DFT results

Crystal; System; Functional; Remark; log10(r/s⁻¹) per free site from the gas at 1 Torr and 100 °C; log10(r/s⁻¹) per free site from the gas at 1 Torr and 200 °C; log10(r/s⁻¹) per free site from the gas at 1 Torr and 300 °C; log10(r/s⁻¹) per free site from the gas at 1 Torr and 400 °C; log10 of the rate constant (s⁻¹) for reaction from the adsorbed state at 100 °C; log10 of the rate constant (s⁻¹) for reaction from the adsorbed state at 200 °C
low-cristobalite SiO₂(101) carrying 4.9 single (Q³) SiOH groups per 100 Å²; "reaction Sn-O-H* + InMe3 → Sn-O-InMe2* + CH4 (next cycle's ligand exchange; following O-H* + SnCl4 → O-SnCl3* + HCl and then O-SnCl3* + H2O → O-SnCl2(OH)* + HCl and then O-SnCl2(OH)* + H2O → O-SnCl(OH)2* + HCl and then O-SnCl(OH)2* + H2O → O-Sn(OH)3* + HCl; the grafted Sn is bonded to one O and one OH of the surface), simulation cell of area 1.63 nm²"; transition-state theory on rev-vdW-DF2//r²SCAN+rVV10; "r2SCAN+rVV10 missed its lab check on barriers; other bonds change too; the starting surface has a lower form"; 4.2; 3.1; 2.5; 2.1; 6.3; 7.4